First-principles data

compound; symmetry; system; functional; result
Σ3 (112) symmetric tilt grain boundary about the [1-10] axis in CsCl-type NiAl, with an interstitial O; -; solute coverage 1.24 atoms/nm²; r2SCAN meta-GGA; "minimum O-Al distance 1.79 Å; minimum O-Ni distance 1.96 Å; Bader partial charge on the O solute -1.75 e; solute-induced expansion normal to the boundary (relative to the clean boundary) 0.08 Å"
tetragonal Al2Cu; I4/mcm, #140; Ti_Al-O_i pair, θ phase structure, 96-site supercell, 3.96 Å apart, sharing no host neighbours, O beside 4 Al; r2SCAN meta-GGA; minimum O-Al distance 1.89 Å
O (interstitial) at a grain boundary in RuAl (CsCl prototype, symmetric tilt, Σ5 (310)[001]); -; solute coverage 3.55 atoms/nm²; r2SCAN meta-GGA; "minimum O-Al distance 1.77 Å; Bader partial charge on the O solute -1.75 e; solute-induced expansion normal to the boundary (relative to the clean boundary) 0.21 Å"
RhAl; Pm-3m; O migration by the interstitial mechanism, at the highest saddle for diffusion in three dimensions, O next to 3 Al and 2 Rh; r2SCAN meta-GGA; "minimum O-Al distance 1.82 Å; minimum O-Rh distance 2.01 Å; separation of the oxygen atom from the closest ideal O-neighboring rhodium lattice site 1.54 Å; jump length λ of the oxygen atom 2.11 Å"
Al; Fm-3m; Co-O pair (Co on Al's site and interstitial O), 108-site supercell, 3.37 Å apart, sharing 2 host neighbours, O beside 4 Al; r2SCAN meta-GGA; minimum O-Al distance 1.86 Å
NbAl3; I4/mmm; O migration by the interstitial mechanism, at the highest saddle for diffusion in three dimensions, O next to 3 Al and 2 Nb; r2SCAN meta-GGA; "minimum O-Al distance 1.73 Å; minimum O-Nb distance 2.13 Å; separation of the oxygen atom from the closest ideal O-neighboring aluminum lattice site 1.39 Å; jump length λ of the oxygen atom 1.51 Å"